2H-WSe2 by r2SCAN+rVV10 -> electron mass (in the ab plane) 0.54 m_e, electron mass (along c) 0.48 m_e